We ran HSE06 on LaAg<sub>3</sub>P<sub>2</sub>S<sub>8</sub> [C2/c, No. 15] and found that its calculated band gap is 3.04 eV.